DFT results

Compound & Space group & System & Functional & Remark & ΔE_sub [eV] \\
\hline
Pd2TlSe3 & #164 & iridium-for-palladium substitution (6-fold site), 1 in 12 & MS2 & doubtful: it includes the strain energy of another functional's geometry & 0.7 \\
Ga7N2P2As3 & #1 & sulfur-for-nitrogen substitution (site 2 of 2), 1 in 4 & HSE06 hybrid DFT & doubtful: it includes the strain energy of another functional's geometry & -0.9 \\
MgTi2Nb & P4/mmm & Zr substituting for Ti, 1 in 16 & r2SCAN meta-GGA & - & 0.1 \\
LaFAt2 & #160 & tellurium-for-astatine substitution (site 1 of 2), 1 in 14 & HSE06+D3(BJ) & doubtful: it includes the strain energy of another functional's geometry & 2.4 \\